Computed values

| Compound | Space group | Functional | Computed HOMO-LUMO gap [eV] |
|---|---|---|---|
| In5GaN6 | R3 | BEEF-vdW | 0.000 |